DFT results

gaseous CH3C≡CH, name: propyne
functional: ωB97X-D3(BJ)
E_ZPE: 1.532 eV
lowest normal-mode frequency (harmonic): 356 cm^-1
maximum harmonic vibrational wavenumber: 3482 cm^-1

regular In-O bond near the a-HfO2/a-InGaZn4O7 interface, 0.7 Å into the amorphous InGaZn4O7 from interface 2, total charge 0, reaction: among the atoms of In-O + H2O, a step that breaks Zn-O, O-Hf, Hf-O, Hf-O and O-H and forms In-O, Zn-O, Hf-O and O-H
functional: RPBE
remark: one path at one site in one model; not checked against measurements
energy of the initial state with respect to the neutral site plus free H2O: 0.70 eV
final-state energy on the reaction path, measured from the unreacted neutral site and isolated H2O: 0.59 eV

clean NiSi(010) (Pnma setting, b the shortest axis), Ni atom (bonded to 8 C) of intact adsorbed NiCp2, adsorbate coverage of 0.89 per nm²
functional: RPBE ΔSCF on r2SCAN+rVV10 geometries
remark: its lab check passed, but had no case like this; the thin slab distorts; the surface is metastable, as it has a lower form; partly dissociated, with a bond stretched by over 18%; a charge-transfer final state, so the main line may lie higher; less sure for a transition metal in a compound
ΔBE(Ni 2p3/2) vs. the substrate peak: -0.45 eV

scission of surface-bound Al(CH3)Cl2 into surface-bound AlCl2 and CH3 on Ni(111)
functional: RPBE//rev-vdW-DF2
remark: a bond is so stretched that an adsorbate may be little more than its pieces; no saddle, as the path falls straight to the products
forward barrier on the proposed reaction coordinate, measured from the adsorbed reactant: 0.27 eV

amorphous Si3N4 with 4.3 NH2 and 4.3 NH per nm², carrying the product of N-H* + Ru(EtCp)2 → N-Ru(EtCp)* + EtCpH, H2 adsorbed, supercell area of 1.16 nm²
functional: transition-state theory on rev-vdW-DF2//r2SCAN+rVV10
remark: not checked against measurements; one patch of a glass that a learned potential made; the precursor's own reaction is doubtful; the slab has a lower form
log10 of the molecular desorption rate constant in s⁻¹ at 150 °C: 12.9
log10 of the molecular desorption rate constant in s⁻¹ at 250 °C: 12.9
log10 of the molecular desorption rate constant in s⁻¹ at 350 °C: 12.9
log10 of the molecular desorption rate constant in s⁻¹ at 450 °C: 12.8

Ga2O3 (amorphous), O atom (bonded to 3 Ga; 1.43 Å from the defect) at an O vacancy (charge +2; the missing O was bonded to 3 Ga; nearest metals Ga at 1.9 Å, Ga at 2.1 Å, Ga at 2.3 Å, Ga at 3.0 Å and Ga at 3.1 Å)
functional: LAK on r2SCAN geometries
remark: such values missed their lab check; a learned potential made the glass; includes a lasting rearrangement of the glass
NQCC C_Q for ¹⁷O: 5.82 MHz

clean Mo(110), reaction [CH2O]* + HfCl4 → Cl* + [CH2O]HfCl3* at a full inhibitor layer of trimethoxy(propyl)silane (bound by Si(nPr)(OMe)3 → SiC5H13O2* + CH2O* + ½ H2; 2.0 per nm²), 1.54 nm² supercell, gas pressure 10 Pa
functional: transition-state theory on rev-vdW-DF2//r2SCAN+rVV10
remark: not checked against measurements; with estimated vibrations
common logarithm of the forward reaction rate coefficient (per second, from the adsorbed state) at 250 °C: 3.3

formation of the CH2CCN⁺/H⁻ ion pair in electron collisions with free CH2=CHCN molecules, parent molecule: acrylonitrile
functional: ωB97M-V//ωB97X-D3(BJ)
remark: not checked against measurements
0 K thermochemical threshold energy: 12.92 eV

gaseous WO2
functional: PBE0-D3(BJ)
μ: 3.60 D
HOMO level: -6.95 eV
calculated HOMO–LUMO energy gap: 3.68 eV
zero-point energy, E_ZPE: 14.7 kJ/mol
standard molar entropy S°_m(298 K): 273 J/(mol K)

Si [Fd-3m], Sb dopant on the Si lattice site at the Shockley partial with 30° between its line and Burgers vector, Burgers vector 1/6⟨112⟩, line along ⟨110⟩, glide plane (111), core structure: glide set, with its core atoms paired along the line, one defect per 15.4 Å of line
functional: DFT (r2SCAN)
Sb nearest-neighbour distance at the dislocation core (q = +1): 2.59 Å
q_Löwdin(Sb) at the dislocation core, defect charge q = +1: 0.29 e
distance of the lowest-energy site from the dislocation core centre, charge state +1: 1.9 Å
Voronoi excess volume, before segregation, of its most favourable core site at charge +1: 8.2 %

OH-terminated amorphous Al2O3 (7.2 OH nm⁻²), MoCl5 adsorbed on a full inhibitor layer of 1,2,4-triazole (bound by triazole + OH* → C2H2N3* + H2O; 2.7 per nm²), supercell area of 1.11 nm²
functional: transition-state theory on rev-vdW-DF2//r2SCAN+rVV10
remark: not checked against measurements; one patch of a glass that a learned potential made; the slab has a lower form; with estimated vibrations
activation energy of non-dissociative desorption at 400 °C (Arrhenius): 1.52 eV
log10 of the molecular desorption rate constant in s⁻¹ at 250 °C: 3.1
log10 of the molecular desorption rate constant in s⁻¹ at 400 °C: 6.4
log10 of the molecular desorption rate constant in s⁻¹ at 550 °C: 8.5

elementary step MoH2* + H* → MoH* + H2* on β-Mo2N(001) with mixed Mo/N termination
functional: r2SCAN+rVV10//rev-vdW-DF2
remark: the same calculation in rev-vdW-DF2 missed its lab check
activation barrier from reactants adsorbed at infinite separation: 0.96 eV